Calculated properties

| compound | system | method | remark | molecular adsorption energy (negative if bound) [eV] |
|---|---|---|---|---|
| W(110) (clean surface) | MoCl5 adsorbed on a full inhibitor layer of hexafluoroacetylacetone (enol) (bound by Hhfac → C5HO2F6* + ½ H2; 2.0 per nm²), cell footprint 1.48 nm² | optB88-vdW//r2SCAN+rVV10 | not checked against measurements | -2.26 |